Computed values

Calculations on the (110) surface of RhCo2Ni2Al5 in P4/mmm (4.0 Å film) with PBEsol+SOC (remark: doubtful: it includes the strain energy of another functional's geometry) yield a surface energy σ of 2.2 J/m^2.
Calculations on a neutral boron monovacancy in tetragonal Cr5B2Ge in #140 (supercell size: 32 atoms) with DFT (PBEsol) yield a density of states N(E) averaged over approximately EF ± 0.4 eV of 1.017 states/eV per atom.